r²SCAN gives the (331) surface of Ti5O2 (space group C2/c) (ending in Ti5O2 over Ti5O2) a tensile surface stress τ averaged over in-plane directions of 1.4 N/m.

r²SCAN gives the (112) face of intermetallic RhIr3 (space group I4/mmm, tetragonal) (outermost layer RhIr3, subsurface RhIr3) a tensile surface stress τ averaged over in-plane directions of 4.3 N/m.

r²SCAN predicts that the (110) face of calcium platinum silicide (CaPtSi) (space group P2_13, cubic) (outermost layer a half layer of Ca, subsurface CaPtSi) has a tensile surface stress τ averaged over in-plane directions of 0.4 N/m.

r²SCAN+rVV10 predicts that the (0001) face of Ba3PN (space group P6_3/mmc, hexagonal) (outermost layer a half layer of N, subsurface Ba3P) has a tensile surface stress τ averaged over in-plane directions of -0.3 N/m.

r²SCAN gives the (110) face of intermetallic Pr2Pd2In (space group P4/mbm, tetragonal) (outermost layer a half layer of In, subsurface Pr) a tensile surface stress τ averaged over in-plane directions of 0.8 N/m.

r²SCAN gives the (10-10) face of zirconium platinum antimonide (Zr6PtSb2) (space group P-62m, hexagonal) (outermost layer Zr, subsurface Sb) a tensile surface stress τ averaged over in-plane directions of 0.3 N/m.

r²SCAN predicts that the (100) face of intermetallic MgHfRhIn (space group P4mm, tetragonal) (outermost layer a half layer of RhIn, subsurface MgHf) has a tensile surface stress τ averaged over in-plane directions of 0.3 N/m.

r²SCAN gives the (001) face of intermetallic Ca5Ag2Ga (space group I4/mcm, tetragonal) (outermost layer a half layer of Ga, subsurface 2 Ca) a tensile surface stress τ averaged over in-plane directions of -0.2 N/m.

r²SCAN+rVV10 predicts that the (001) face of La6Ir2TeSe3 (space group C2/m, monoclinic) (outermost layer a half layer of Te, subsurface La) has a tensile surface stress τ averaged over in-plane directions of 0.5 N/m.

r²SCAN predicts that the (110) face of intermetallic Fe3Co (space group Cmcm, orthorhombic) (outermost layer FeCo, subsurface 2 Fe) has a tensile surface stress τ averaged over in-plane directions of 2.0 N/m.

r²SCAN predicts that the (13-1) face of Ag2Mg2SeO6 (space group C2/m, monoclinic) (outermost layer O, subsurface 2 O) has a tensile surface stress τ averaged over in-plane directions of 0.5 N/m.

r²SCAN gives the (110) face of intermetallic CoNi8 (space group I4/mmm, tetragonal) (outermost layer 3 Ni, subsurface CoNi2) a tensile surface stress τ averaged over in-plane directions of 1.9 N/m.